crystal	space group	theory	remark	net spin moment [Bohr magnetons per atom]
Y2NiSi	P21/m, No. 11	DFT-r2SCAN	-	0.00
CeRu2B	Pnma, No. 62	DFT-r2SCAN	-	0.00
ScOsB2	Pnma, No. 62	DFT-r2SCAN	-	0.00
Ce2FeO5	Pnma, No. 62	r2SCAN+U	-	0.00
podlesnoite (BaCa2(CO3)2F2)	-	r2SCAN+rVV10	-	0.00
Mn2Se3	R-3, No. 148	DFT-r2SCAN	-	1.60
Au4Sb2O5	Pnna, No. 52	DFT-HSE06	-	0.00
Ta2FeAl3	Pbcm, No. 57	DFT-r2SCAN	-	0.00
BaMg4Ge2	P42/mnm, No. 136	DFT-PBEsol	-	0.00
Mn2AlCr3Se8	R-3m, No. 166	r2SCAN+rVV10	-	1.36
AgCuGa2Se4	I-4	DFT-r2SCAN	-	0.00
Mn8Ge	Fmmm, No. 69	DFT-r2SCAN	the magnetic order is undecided	0.00
K3In2Te4	Pnnm, No. 58	DFT-r2SCAN	-	0.00
La3Si6N11	P4bm, No. 100	r2SCAN+rVV10	-	0.00
LiMgAg3	P4/mmm, No. 123	DFT-r2SCAN	-	0.00
Sc5Se2	C2/c, No. 15	r2SCAN+rVV10	-	0.00